With PBEsol+SOC, we obtain for hexagonal Fe<sub>2</sub>Yb (P6<sub>3</sub>/mmc) (remark: 4f moments left out) a density of electronic states g(E) within roughly 0.4 eV on either side of the Fermi level of 1.225 states/eV per atom, a maximum spin magnetic moment on a single atom of 1.745 μ_B and a maximum on-site orbital magnetic moment (absolute value) of 0.043 μ_B.

Calculations on an antimony-for-tantalum substitution in monoclinic TaTi<sub>2</sub>ZrN<sub>4</sub> (P2/m) (1 in 4) with GGA-PBEsol yield a density of electronic states g(E) within roughly 0.4 eV on either side of the Fermi level of 0.389 states/eV per atom.